TlSe-type InGaTe2 (I4/mcm)
functional: DFT-HSE06
calculated smallest direct gap: 0.235 eV